Computed values

Mg-Rh-Pd-Ag compound Mg₄RhPd₂Ag [R-3m], neutral Rh monovacancy, relative to the pure elements, supercell of 32 atoms | SevenNet-0 (machine-learned potential) | defect formation energy 0.98 eV
Y-Ru-Ni compound Y₂RuNi [Fm-3m], (110)-oriented surface, 4.7 Å slab | r2SCAN | work function φ 3.12 eV
Cd₅Mg₂Se₂Te₅ [Cm] | r2SCAN | length of lattice vector a 7.841 angstrom | b-axis lattice constant 4.527 angstrom | cell length c 25.96 angstrom
ordered Mg₂.₅Zn₀.₅Ag₂ [P4/mmm], (101)-oriented surface, 9.8 Å slab | r2SCAN | work function φ 3.71 eV
Pt-Ni compound PtNi₃ [R-3m], (10-10)-oriented surface, 5.3 Å slab | r2SCAN+rVV10 | magnetic moment per atom 0.76 μB per atom
ZrFe4P2 [P42/mnm], neutral Fe-on-Zr antisite, 28-atom cell, from the pure elements | HSE06 (remark: doubtful: it includes the strain energy of another functional's geometry) | defect formation energy 3.28 eV
magnesium rhodium aluminum silicide Mg₃RhAl₃Si₂ [P31m], neutral Si monovacancy, relative to the pure elements, supercell of 54 atoms | SevenNet-l3i5 (machine-learned potential) | defect formation energy 0.75 eV
InBi (indium bismuthide) [P4/nmm], Si-for-Bi substitution, 12.5% Si substitution | HSE06 | density of states N(E) averaged over approximately EF ± 0.4 eV 0.406 states/eV per atom
CaTi2O4-type magnesium aluminate, In-for-Al substitution, 1 of 12 replaced | DD-PBE0 | computed max. energy gap near EF 8.018 eV | computed electronic gap between occupied and empty levels 8.018 eV
Ag₃KCl₅F [Amm2] | PBEsol (remark: doubtful: the cell and its end members may not have kept one structure) | formation energy referenced to the Cmmm phases of KAg₃Cl₆ and KAg₃F₆ 10.55 meV/atom
HgTeCl [P-1] | r2SCAN+D3(BJ)+SOC | hole effective mass (harmonic mean over directions) 0.313 m₀
Sc-Ti-Zn compound Sc₂TiZn₆ [P6/mmm], (10-10)-oriented surface, 19.2 Å slab | r2SCAN | surface energy σ 1.64 J m⁻²
copper titanium oxide Cu₂Ti₃O₈ [C2/m] | r2SCAN+D3(BJ)-ATM (remark: not the ground state) | largest atomic spin magnetic moment 0.682 μ_B
VSiSb [P4/nmm] | r2SCAN+SOC | density of states N(E) averaged over approximately EF ± 0.2 eV 0.200 states/eV per atom
gold chromium telluride AuCrTe₂ [R-3m], (10-10)-oriented surface, 10.3 Å slab | r2SCAN | surface energy σ 0.55 J m⁻²
MgNa₄Si₂Se₆ [C2], neutral antisite Mg on the Na sublattice (site 3 of 4), cell size N_atoms = 26 | r2SCAN | computed max. energy gap near EF 2.713 eV | computed electronic gap between occupied and empty levels 0.119 eV; vs measured: undoped MgNa4Si2Se6 (monoclinic, C2): band gap 2.85 eV